Calculated properties

Q: What does r2SCAN+rVV10 give for initially unpassivated niobium (110) surface with fluorine adsorbed to an areal density of 6.5 atoms/nm² (surface area of 0.92 nm² per cell) (remark: from a provisional projection)?
A: The mean ICOHP of the intact back bonds to Nb before the modification (surface Nb bonded to 1 F of the added atoms) is -2.13 eV and the mean ICOHP of the intact back bonds to Nb after the modification (surface Nb bonded to 1 F of the added atoms) is -2.03 eV.

Q: What does r2SCAN+rVV10 give for initially bare NbN(100), after adsorbing 15.5 H per nm² (0.78 nm² cell) (remark: a rebuilt layer, which a real surface needn't reach; from a provisional projection)?
A: The mean ICOHP of the intact back bonds to Nb before the modification (lifted surface N bonded to 3 H of the added atoms) is -3.49 eV and the mean ICOHP of the intact back bonds to Nb after the modification (lifted surface N bonded to 3 H of the added atoms) is -2.97 eV.